Computed values

MACE-MPA-0+D3(BJ) (machine-learned potential) gives Sn2CO2 (space group I-4m2) (remark: doubtful: the cell is unstable against strain in DFT) a bulk modulus of 85 GPa.
PET-MAD-S 1.6 (machine-learned potential) predicts that BiSnCa4 (space group P4mm) has a bulk modulus of 30 GPa.
GGA-PBE gives hexagonal CdSe a bulk modulus of 45 GPa. Experimentally, it has a bulk modulus of 54 GPa (polycrystal, 298 K).
GGA-PBEsol gives cubic SnSrO3 a bulk modulus of 157 GPa.
PET-OMAD-S (machine-learned potential) predicts that GaScN2 (space group P3m1) has a bulk modulus of 155 GPa.
MACE-MPA-0 (machine-learned potential) predicts that PbGeTi2O6 (space group P4/mmm) has a bulk modulus of 166 GPa.
revPBE+D3(BJ) predicts that CsCl-type LiAg (space group Pm-3m) has a bulk modulus of 63 GPa.
rSCAN gives Ag (space group Fm-3m) a bulk modulus of 106 GPa. As measured, Ag (Fm-3m) has a bulk modulus of 105 GPa.
MACE-MPA-0 (machine-learned potential) gives Fe2Au3 (space group I4/mmm) a bulk modulus of 142 GPa.
LDA predicts that GaIn3Sb4 (space group P-43m) has a bulk modulus of 49 GPa.
r²SCAN gives Zn2Hg2S3Se (space group P3m1) a bulk modulus of 61 GPa.
GGA-PBE predicts that trigonal Te has a bulk modulus of 21 GPa. In experiments on it, the bulk modulus is 22 GPa (trigonal).